First-principles data

| compound | system | theory | remark | ν at 50% cumulative κL [THz] | phonon MFP at 50% thermal conductivity accumulation [nm] |
|---|---|---|---|---|---|
| c-indium(III) oxide | lanthanum-for-indium substitution (La_{In}), C2 site of the In sublattice, net charge +2, 1x10^20 defects per cm^3, RTA solution at 300 K, ignoring scattering by free electrons and holes | r²SCAN + T-matrix and Boltzmann transport | this method missed its lab check on dopants that give free carriers; the defect's scattering is probably a little low; rough, as an atom is too loosely held to be harmonic | 1.7 | 56 |
| 4H-silicon carbide | chlorine-for-carbon substitution (Cl_{C}), 4H polytype, hexagonal (h) C site, neutral, 1 unpaired electron(s), 1e20 defects/cm³, 300 K, relaxation-time approximation | PBEsol (partly with r²SCAN force constants) + T-matrix and Boltzmann transport | the same calculation in r2SCAN missed its lab check; leaves out scattering by the defect's spin or reorientation; from a small supercell, whose images affect the defect strongly | 2.6 | 1800 |